Computed values

According to r2SCAN+rVV10, trigonal SrIr2P2 (space group P3_221) has a formation energy per atom of -1.02 eV per atom.
At the DFT (r2SCAN) level, CsCl-type GdAl shows a modulus of elasticity in shear of 35 GPa and a Young's modulus of 89 GPa.
According to r2SCAN+DMFT at 600 K with a fixed double counting, paramagnetic, with an assumed rate for phonons, orthorhombic CaFe6Ga6 (space group Immm) has an electrical resistivity at 600 K from dynamical mean-field theory of 151 micro-ohm cm and a paramagnetic-state thermoelectric power at 600 K from dynamical mean-field theory of -6 uV/K.
According to DFT (r2SCAN), the (010) surface of GaAl2P3 (space group Cc) has an ionization energy of 5.86 eV.
According to r2SCAN's bands fitted to HSE06's (with spin-orbit coupling), kesterite Ag2ZnGeS4 has a HSE06 band gap of the underlying bands, including spin–orbit coupling of 2.16 eV.
According to DFT (r2SCAN), monoclinic Ga3AlN4 (space group Pm) has an atomic volume of 11.1 A^3/atom.
At the r2SCAN+rVV10 level, orthorhombic CaSn2O3 (space group Pnma) shows a r2SCAN BTE mean free path Λ_50 at 50% thermal conductivity accumulation at 300 K of 71.9 nm and a r2SCAN BTE 4ph share of heat-carrying phonon scattering at T = 300 K of 7.0 %.
At the r2SCAN+D4 level, the (40-1) face of monoclinic SbAs3Te6 (space group Cm) shows a surface energy σ of 0.24 J m-2.
According to Boltzmann equation in r2SCAN, MgBe2Te3 (space group Cmc21) (temperature: 300) has a Tr(κ_L)/3 at 300 K from DFT (r2SCAN) and the Boltzmann transport equation of 17.33 W m⁻¹ K⁻¹, a lowest directional κ_L at 300 K (r2SCAN, phonon BTE) of 15.71 W m⁻¹ K⁻¹, a lattice thermal conductivity anisotropy ratio κ_max/κ_min at 300 K (BTE, r2SCAN) of 1.20, a mean relative phonon linewidth at 300 K (r2SCAN) of 0.6 % and a proportion of the phonon thermal conductivity due to interband tunnelling at 300 K in r2SCAN of 0.45 %.
According to DFT (r2SCAN), tetragonal Zn3BeSe4 (space group I-42m) has an atomic volume of 21.2 A^3/atom.
According to r2SCAN with independent particles and HSE06's gap, at 589 nm, orthorhombic Bi2WO6 (BWO) (space group Aea2) has a refractive-index anisotropy Δn at 589 nm (when below the direct energy gap) of 0.067 and a refractive index at 589 nm (for photon energies below the direct gap) of 2.38.
According to r2SCAN+rVV10, the (011) face of orthorhombic Y2Ni2Sn (space group Immm) (nonmagnetic calculation) has a surface energy σ of 1.55 J m-2.
According to r2SCAN, from the Fermi surface, α-WB (space group I41/amd) has a mean free-carrier plasma frequency ω_pl of 5.90 eV.
According to DFT (r2SCAN), rhombohedral Pd4In3 (space group R-3) has a bulk modulus B_0 of 126 GPa.
At the DFT (PBEsol) level, monoclinic CsTlPb (space group Cm) shows a ρλ figure of merit of 35.9 10⁻¹⁶ Ω m², a ρλ along the best axis of 12.8 10⁻¹⁶ Ω m², a ρλ along the worst axis of 902.6 10⁻¹⁶ Ω m² and a spin polarization P of the electric current (P < 0 for minority spin) of 0.00 %.
At the DFT (r2SCAN) level, monoclinic SrAg2In3 (space group C2/m) shows an atomic volume of 25.1 A^3/atom.